Formula  Space group  Case  Theory  Remark  Result
cubic wolfram (W)  Im-3m  free-standing (110) slab, 1.12 nm thick,, 5-atomic-layer slab, ordered F adsorption on the top side at a coverage of 7 × 10¹⁴ atoms/cm², conduction along [001] at 300 K  PBEsol on rescaled r2SCAN geometries  not checked against measurements  ballistic conductance normalised to width 14.3 G₀/nm; ballistic Landauer conductance per cross-sectional area G/A 0.994 ×10¹⁵ S/m²; ballistic G/A as a fraction of the bulk value 1.00; conductivity ratio σ/σ_bulk assuming equal, constant relaxation times 0.775; ballistic conductance relative to the clean film along the same crystal direction 0.775
ZrSi2  Cmcm  free-standing 2.48 nm thick (010) film, 16 atomic layers, both faces Si-terminated and cut 2.14 Å above the next Zr layer, 300 K, current along [001]  RPBE on rescaled r2SCAN geometries  not checked against measurements  Sharvin conductance per unit width with E_F shifted by -0.2 eV 15.6 G₀/nm; Sharvin conductance per unit width with E_F shifted by -0.1 eV 15.3 G₀/nm; Sharvin conductance per unit width with E_F shifted by +0.1 eV 13.5 G₀/nm; Sharvin conductance per unit width with E_F shifted by +0.2 eV 13.2 G₀/nm